DFT results

monoclinic HfO2 [P21/c], interstitial Ti, charge +2 | r²SCAN (remark: such values missed their lab check, which had only other elements; the ground state's spin is unsure; the frozen core may make Hf's shifts 10 to 20% too large) | initial-state Hf 4f core-level binding-energy shift relative to the perfect crystal, averaged over 2 atoms 2.5 Å from the defect center: 0.06 eV | initial-state Hf 4f core-level binding-energy shift relative to the perfect crystal, averaged over 2 atoms 3.0 Å from the defect center: 0.60 eV | initial-state Hf 4f core-level binding-energy shift relative to the perfect crystal, averaged over 2 atoms 3.3 Å from the defect center: 0.34 eV
4H-SiC [#186], nitrogen at an interstitial site, in the lowest form on its migration path | PBEsol (remark: a rival form or path lies close; not checked against measurements) | relaxation volume for q = -1, E$_F$ at the VBM: 10.3 Å^3 | relaxation volume of the defect with charge -1, electron chemical potential at the CBM: 10.2 Å^3
lithium magnesium palladium antimonide (LiMgPdSb) [#216] | r²SCAN (remark: the lattice has imaginary phonons at 295 K in one or more functionals) | cell length a: 6.503 Å
intermetallic Al$_3$Sc [#221], niobium substitutional on aluminum | PBEsol (remark: not checked against measurements) | formation energy relative to the most stable Nb site in the extreme Al-rich limit, where a native defect has zero formation energy: 2.82 eV | formation energy relative to the most stable Nb site in the extreme Sc-rich limit, where a native defect has zero formation energy: 0.00 eV | relative formation energy of Nb (most stable site = 0) at chemical potentials midway between the two limits: 1.13 eV
am-SiO$_2$ with a surface OH concentration of 4.1 per nm², C atom (in a molecule with no bond to the surface; bonded to 2 H and 2 C; C-C 1.52 Å) of intact adsorbed butanal, coverage 0.69 per nm² | r²SCAN ΔSCF on r²SCAN+rVV10 geometries (remark: its lab check passed, but had no case like this; one small patch, and a learned potential made the glass; the surface is metastable, as it has a lower form; at best metastable, as a reacted form is lower) | C 1s XPS binding energy referred to the vacuum level of the surface before adsorption and calibrated to a single measured peak: 290.46 eV
AlCl3 on the bare InAs(110) surface, associative (non-dissociative) adsorption at 0.64 nm⁻² | HSE06-D3//r²SCAN+rVV10 (remark: the same calculation in r2SCAN+rVV10 missed its lab check; counts from the monomer, though the vapour can be largely dimers) | adsorption energy (negative if bound): -2.37 eV
Al-substituted rutile TiO$_2$ (16-f.u. supercell, 2 Al_Ti, 1 oxygen vacancy), lowest arrangement found, (110) film clamped to the lattice of MoO2, space group C2, the ideal rutile cell's axes a ≤ b | r²SCAN+rVV10 (remark: this method missed its lab check; the rutile cell can't hold a distortion that may lower it; functionals disagree on whether it's polar; for one orientation of the dopants; r2SCAN+rVV10 missed a lab check of how strain shifts anatase's soft mode; undoped rutile TiO2 comes out much too soft) | wavenumber of the soft transverse optical phonon polarised along a: 41 cm-1 | soft-mode frequency ω$_s$ in the b direction: 41 cm-1 | polar soft-mode frequency ω$_{SM}$ along c: 22 cm-1 | soft-mode fraction of the ionic dielectric constant along a: 0.63 | relative weight of the soft mode in the phonon part of the permittivity (E ∥ b): 0.63 | fractional soft-mode contribution to ε$_{ion}$ along c: 0.86
amorphous WO3 with 4.1 OH per nm² (a model of tungsten's native oxide), HfCl4 adsorbed on a full inhibitor layer of acetic acid (bound by AcOH + OH* → C2H3O2* + H2O; 3.4 per nm²), less one molecule per cell,, 1.46 nm² cell, gas at 10 Pa | transition-state theory on HSE06-D3(BJ)//r²SCAN+rVV10 (remark: not checked against measurements; a structure isn't fully relaxed; one patch of a glass that a learned potential made; with estimated vibrations) | log10 of the equilibrium fractional coverage of the molecular (non-dissociated) precursor state at 250 °C, ignoring its reactions: -0.1
reaction W((CH3)3CN)2(N(CH3)2)2* + O* → W((CH3)3CN)2(CH3NCH2)(N(CH3)2)* + OH* on W(110) | RPBE//rev-vdW-DF2 (remark: this method puts whole depositions too far uphill) | energy of reaction with all species adsorbed separately: 0.26 eV
one Ta atom on free-standing monolayer h-BN with a single B vacancy whose 3 rim atoms are replaced by O | r²SCAN+rVV10 (remark: this method missed its lab check) | E$_{bind}$ at the most favourable binding site, free-atom reference, positive when bound: 2.24 eV | energy at the penetration transition state, referenced to the free atom: -0.37 eV | ΔE at the most stable site vs. bulk Ta: 6.07 eV | energy change on moving one Ta atom from the bulk to the transition state for crossing the sheet: 7.93 eV | energy at the most stable site relative to an adatom on the pristine sheet: -1.43 eV | relative energy of the pass-through transition state (zero: adatom on pristine sheet): 0.43 eV
gas-phase reaction IrCl(PF3)2 → Ir(PF3)2 + Cl | a collision-limit estimate on CCSD(T)//PBE0-D3(BJ) (remark: not checked against measurements) | log10 k$_∞$ (s⁻¹), upper bound, 200 °C: -29.6 | log10 k$_∞$ (s⁻¹), upper bound, 300 °C: -21.3 | log10 k$_∞$ (s⁻¹), upper bound, 400 °C: -15.4
NO-covered Ni/Si-terminated NiSi(010) (b < a < c setting), 1.16 nm² cell | rev-vdW-DF2 (remark: at best metastable in rev-vdW-DF2) | work function of the adsorbate-covered surface at 13.9 per nm²: 6.17 eV | average net Bader charge on each adsorbate at 13.9 nm^-2: -0.78 e
amorphous InGaZnO_x (In/Ga/Zn molar ratio 10/1/1), In atom (bonded to 5 O at 2.11 to 2.21 Å), defect-free, quenched sample 4 | r²SCAN with semicore states (remark: such values missed their lab check, which had only other elements; a learned potential made the glass; the sign means little, as η is near 1) | ¹¹⁵In C_Q: 270 MHz
AlF$_3$ + Si$_2$H$_6$ → Al(SiH$_3$)F$_2$ + SiH$_3$F (silylation, gas phase) | CCSD(T)//ωB97X-D3(BJ) (remark: not checked against measurements) | ΔH‡ (298 K, singlet path, vs. separated reactants): 84.9 kJ mol⁻¹
the gas-phase reaction ZnMe(OPh) → ZnMe + OPh | a collision-limit estimate on r²SCAN-D4//PBE0-D3(BJ) (remark: not checked against measurements) | log10 k$_∞$ (s⁻¹), upper bound, 200 °C: -14.6 | log10 k$_∞$ (s⁻¹), upper bound, 300 °C: -8.8 | log10 k$_∞$ (s⁻¹), upper bound, 400 °C: -4.8
gas-phase SiH2Cl2 activation by PtCl2(CO)2 through oxidative addition to yield PtH(SiHCl2)Cl2(CO)2 | r²SCAN-D4//ωB97X-D3(BJ) (remark: the same calculation in ωB97M-V missed its lab check on activation energies) | ΔH‡ (298 K, singlet path, vs. separated reactants): 103.2 kJ mol⁻¹
gas-phase dissociative electron attachment e⁻ + Si(iBu)F3 → Si(iBu)F2 + F⁻ | PBE0-D3(BJ)//ωB97X-D3(BJ) (remark: not checked against measurements) | thermodynamic threshold (T = 0 K): 3.55 eV
Ti on the Al site at the 180° domain boundary on the (10$\bar{1}$0) plane in wurtzite AlN, the zigzag inversion boundary IDB*, charge +1, one defect per 93 Å² of wall, wall moving held flat | r²SCAN on r²SCAN+rVV10 geometries (remark: not checked against measurements) | domain-wall motion barrier without the defect, for the same wall area: 3.110 eV
wz-GaN with a cation-site Lu concentration of 16.7%, (0001) film at -1% biaxial strain, one quasi-random Ga40Lu8N48 cell, single domain | r²SCAN+rVV10 (remark: this method missed its lab check) | effective thin-film piezoelectric coefficient d$_{33}$,f (substrate-clamped, along the surface normal): 3.26 pm/V
near-interface Si dangling-bond defect backed by one N and two C at nitrided SiO$_2$ on 4H-SiC(11$\bar{2}$0), 0.6 Å into the 4H-SiC from interface 2, total charge 0, reaction: Si-H → H in one of that atom's back bonds | r²SCAN (remark: one path at one site in one model; only H's modes are counted; the same calculation in HSE06 missed its lab check) | ZPE correction to the forward barrier (H): -0.063 eV | ZPE correction to the forward barrier (D): -0.044 eV | zero-point contribution to the barrier of the back reaction with hydrogen: -0.086 eV | zero-point energy correction to the reverse barrier for deuterium: -0.061 eV | ΔE$_{ZPE}$ (reaction, H): 0.023 eV | zero-point energy contribution to ΔE of reaction, with deuterium: 0.016 eV
zinc-blende ZnSe [F-43m], C on Se's site | r²SCAN with HSE06 band edges (remark: such peaks were too low in GaN) | peak photon energy emitted if hole capture by the -2 charge state is radiative: 1.02 eV
otherwise uncovered (10$\bar{1}$0) surface of AlN, reaction C2H5* + H* → C2H6(g) (recombinative desorption) at two bonded surface atoms (Al-C2H5 and N-H), 1.23 nm² cell | transition-state theory on rev-vdW-DF2//r²SCAN+rVV10 (remark: r2SCAN+rVV10 missed its lab check on barriers) | base-10 logarithm of the barrier-crossing rate constant in s⁻¹ at 1100 °C: 7.2 | base-10 logarithm of the barrier-crossing rate constant in s⁻¹ at 1350 °C: 8.1 | base-10 logarithm of the barrier-crossing rate constant in s⁻¹ at 1600 °C: 8.9
NbSi$_2$(s) formation via NbCl$_5$(g) + 13/2 SiH$_3$Cl(g) → NbSi$_2$(s) + 5/4 SiCl$_4$(g) + 13/4 SiH$_2$Cl$_2$(g) + 13/2 H$_2$(g) | optB88-vdW//rev-vdW-DF2 (remark: this method missed its lab check, putting depositions too far uphill) | electronic energy of reaction: -2.06 eV | reaction free energy at 200 °C with each gas at 1 bar: -3.65 eV | reaction free energy at 300 °C with each gas at 1 bar: -3.95 eV | reaction free energy at 400 °C with each gas at 1 bar: -4.25 eV
adsorbate-free Si(001)-(2x1), band of the C-H stretch of CH bonded to three Si (one mode per cell) at the reacting site after the step PH3(g) → PH2* + H* (at the two atoms of one dimer (bare Si and bare C)), 2.4 nm² cell | PBEsol (remark: not checked against measurements; the product may have lower forms) | out-of-plane IR intensity per cell: 0.3 km/mol